Simulation summary

crystal; space group; case; functional; result
GeSe2; P63/mmc, hexagonal; -; rev-vdW-DF2; volume 22.0 A^3/atom
Li2CaAg2As2; R-3m, rhombohedral; +1.5% strain along the [0001] axis, no transverse cell relaxation; mBEEF; "mean density of states in a window of roughly ±0.2 eV centred on EF 0.091 states/eV per atom; strain energy Es 1.203 meV/atom; axial stress under uniaxial loading (tensile positive) 1.340 GPa"